| formula | system | theory | remark | thermochemical threshold energy at 0 K [eV] |
|---|---|---|---|---|
| gas-phase dissociative ionization e⁻ + Si(iBu)Cl2 → Si(iBu)Cl⁺ + Cl + 2 e⁻ | - | PBE0-D3(BJ)//ωB97X-D3(BJ) | not checked against measurements | 11.42 |
| gas-phase dissociative ionization e⁻ + SnCl(OMe) → Sn(OMe)⁺ + Cl + 2 e⁻ | - | CCSD(T)//ωB97X-D3(BJ) | not checked against measurements | 10.58 |
| gas-phase dissociative ionization e⁻ + GaMe3(OH2) → GaMe3 + H2O⁺ + 2 e⁻ | - | r2SCAN-D4//ωB97X-D3(BJ) | not checked against measurements | 12.77 |
| gas-phase dissociative electron attachment e⁻ + NMe2Pr → CH3NCH2CH2CH3⁻ + CH3 | parent molecule: N,N-dimethylpropylamine | B2GP-PLYP-D3(BJ)//ωB97X-D3(BJ) | not checked against measurements | 2.56 |